Simulation summary

Ga4In2N4SbP [Cm] by optB86b-vdW (remark: doubtful: it includes the strain energy of another functional's geometry) => energy of formation -0.15 eV/atom